| Compound | Case | Functional | Bader net charge Q_ads [e] | Change in work function due to adsorption [eV] | Upper end of the adsorbate's harmonic vibrational spectrum [cm^-1] |
|---|---|---|---|---|---|
| HCOO adsorbed on Ru(10-15) precovered with 1.8 acac per nm² | 1.69 nm² cell, acac: acetylacetonate | rev-vdW-DF2 | -0.59 | 0.23 | 2950 |